Simulation summary

* Cu4Be3Zn (P4/mmm): r2SCAN formation enthalpy -0.11 eV atom⁻¹